First-principles data

1. (100)-oriented Zr₂Rh₂Ag surface in P4/mbm, thickness t = 3.7 Å: HSE06 computed band gap 0.00 eV
2. TiTaCN in R3m: HSE06 computed band gap 0.00 eV
3. (101)-oriented AuGaSe₂ surface in P4₂/m, thickness t = 17.6 Å: HSE06 computed band gap 3.01 eV
4. (010)-oriented LaYPt₂ surface in Amm2, thickness t = 3.8 Å: HSE06 computed band gap 0.00 eV
5. (112̄0)-oriented SrPb₂Te₃ surface in P3̄m1, thickness t = 4.6 Å: HSE06 computed band gap 2.64 eV
6. Sc2Sb2Se3S3 in Pm: RS-DDH+SOC computed band gap 1.21 eV
7. SrMg2In6 in Immm, (100) surface, 8.9 Å film: HSE06 computed band gap 0.00 eV
8. Hf₆InPb in P6̄m2: LDA computed band gap 0.00 eV